When SrMn$_3$O$_4$ (P2/m, #10) is calculated with HSE, the largest atomic moment is 4.30 μB, the magnetisation is 0.59 T and the lead of parallel spins over the best other order is -38 meV per magnetic atom.
When Pb2FeNbO6 (I4mm) is calculated with r²SCAN+U, the largest atomic moment is 3.82 μB, the magnetisation is 0.00 T and the lead of parallel spins over the best other order is -10 meV per magnetic atom. As measured, PbFe0.5Nb0.5O3 (alloy, rhombohedral perovskite, R3) has an ordered moment of 0.8 μB (polycrystal, for Fe, 77 K, neutron diffraction).